Simulation summary

According to r2SCAN+rVV10, the (010) face of GaNdTe₂ in #63 has a workfunction of 4.44 eV. At the DFT-PBEsol level, the (110) face of AlNi₂Sc in #225 (without spin polarization) shows a workfunction of 3.96 eV. At the DFT (r2SCAN) level, the (10-10) surface of InMo3Se3 in P63/m shows a workfunction of 4.05 eV. According to r2SCAN+rVV10, the (310) surface of TiTaMo in C2/m has a workfunction of 4.77 eV. According to r2SCAN+rVV10, the (11-22) surface of Hf6CO in P-31c has a workfunction of 4.01 eV. At the DFT (r2SCAN) level, the (0001) surface of CaGa in R-3m shows a workfunction of 2.85 eV. According to DFT (r2SCAN), the (011) face of Ag₂MgCa₆ in #71 has a workfunction of 2.92 eV. According to DFT (r2SCAN), the (111) face of PbPd₃ in #221 has a workfunction of 4.53 eV. According to r2SCAN+rVV10, the (111) face of PbSi₃ in #115 has a workfunction of 3.92 eV. According to DFT-PBEsol, the (210) surface of Ti6PtSb in Pm-3 has a workfunction of 3.92 eV. According to DFT (r2SCAN), the (211) face of Sn₂CdTb in #123 has a workfunction of 3.79 eV. According to DFT (r2SCAN), the (100) face of AlZnHf in #74 has a workfunction of 4.27 eV. At the r2SCAN+rVV10 level, the (102) face of ZnAgTb₂ in #123 shows a workfunction of 3.50 eV. According to r2SCAN+rVV10, the (100) surface of Pb5Bi4 in P21/m has a workfunction of 4.18 eV. At the DFT (r2SCAN) level, the (101) face of Nb₂Hf₂C₃ in #12 shows a workfunction of 3.76 eV. According to DFT-PBEsol, the (011̄2) face of Zr₃N₂ in #167 has a workfunction of 3.00 eV.